Calculated properties

Bi<sub>2</sub>PdZr<sub>6</sub> [P-62m] by r²SCAN → bulk modulus 114 GPa
ordered ZnSe<sub>0.75</sub>S<sub>0.25</sub> [R3m] by HSE → computed band gap 2.5 eV
TaZr<sub>3</sub>N<sub>4</sub> (01-18) [R-3m] by r²SCAN → adsorption energy of H by r2SCAN -0.47 eV, adsorption energy of OH by r2SCAN -1.69 eV, adsorption energy of H less that of OH by r2SCAN 1.22 eV
BaEr2CoO5 [Immm] by r2SCAN+U → density 8.35 g/cm³, energy above competing phases 17 meV/atom
CoSmC<sub>2</sub> [Cc] by r2SCAN+rVV10 → shear modulus 95 GPa, Young's modulus 243 GPa
BaPtAs<sub>2</sub>O<sub>8</sub> [C2/m] by r²SCAN → volume 15 Å³ per atom
Sn<sub>8</sub>CrMg<sub>7</sub>Cu<sub>16</sub>Te<sub>32</sub> [I222] by r2SCAN+rVV10 (remark: the magnetic order is undecided) → net moment 0.1 μB per atom
beta-InSe [P63/mmc], Cu on In's site by the study of a defect (r2SCAN+rVV10, against HSE06's band edges) → defect's formation energy in mid-gap, under the growth that favours it 1.34 eV
ordered In<sub>0.5</sub>Ga<sub>0.5</sub>As [I-42d] by r2SCAN+rVV10 → bulk modulus 67 GPa
Cd<sub>2</sub>BiK<sub>3</sub>O<sub>6</sub> [C2/m] by r²SCAN → volume 15 Å³ per atom
CuMg<sub>2</sub>Li<sub>2</sub> [R-3m] by r²SCAN → energy of formation -0.1 eV per atom
VTa<sub>9</sub>O<sub>25</sub> [I-4] by r²SCAN → shear modulus 83 GPa, Young's modulus 216 GPa